At the PBEsol level, the S_Rh substitutional defect at the coincidence interface between RhAl(110) and O-terminated SiO2(0001) (α-quartz) (A = 1.25 nm² per solute, coincidence lattice of 10:6 surface meshes, azimuthal rotation 0°, SiO2 strained by 0.9% and -1.1%) (remark: the same calculation in r2SCAN missed its lab check; an idealized interface, with no sites tried inside the SiO2; the partner has distorted; the fracture surfaces are metastable; the conductor would break within itself first; the bare oxygen-rich face may have a lower form) shows a Rice-Wang change in the work of separation per solute atom (negative if embrittling) (solute on the RhAl fracture surface) of -0.79 eV.